compound, space group, case, method, "r2SCAN electron-phonon resistivity at 300 K, SOC-corrected where applicable [μΩ·cm]", "electron λ_mfp (300 K, r2SCAN, any SOC correction applied) [nm]"
NiGa, P6/mmm, spin-orbit: if heavy, "phonons alone in r2SCAN, at 300 K", 6.97, 17.1